When the first transition state in the aqueous cleavage of the Ti-O bond of Ti(OH)2F-OTi(OH)3 (a cluster model of TiO2) by H2O2 (keeping its O-O bond) (3 further explicit waters, etchant at 1 mol/L, a path on which the metal first binds the new group; at this point: Ti-O forms and H transfer) is calculated with ωB97M-V/SMD//B3LYP-D4, the Wiberg bond order between the central Ti and the leaving O is 0.82, the IAO net charge q(Ti) of the central atom is 1.51 e, the net atomic charge of the leaving O from IAO population analysis is -0.71 e and the Ti-O Wiberg bond order (forming bond) is 0.28. When the second transition state in the aqueous cleavage of the Ti-O bond of Ti(OSiH3)2(OH)-OSiH3 (a cluster model of a silicate of Ti) by HF2⁻ (3 further explicit waters, etchant at 1 mol/L, a path on which the metal first binds the new group; at this point: Ti-F forms) is calculated with ωB97M-V/SMD//B3LYP-D4, the Wiberg bond order between the central Ti and the leaving O is 1, the IAO net charge q(Ti) of the central atom is 1.52 e, the net atomic charge of the leaving O from IAO population analysis is -0.85 e and the Ti-F Wiberg bond order (forming bond) is 0.06. When the reaction intermediate for cleavage of the Ti–O bond in Ti(OH)3-OTi(OH)3 (TiO2 cluster model) by HF in aqueous solution (3 further explicit waters, etchant at 1 mol/L, a path on which the metal first binds the new group; at this point: with the bond whole and a new group other than water on the metal) is calculated with ωB97M-V/SMD//B3LYP-D4, the Wiberg bond order between the central Ti and the leaving O is 0.83, the IAO net charge q(Ti) of the central atom is 1.52 e, the net atomic charge of the leaving O from IAO population analysis is -0.75 e and the Wiberg bond order (WBO) of the new titanium–fluorine bond is 0.66.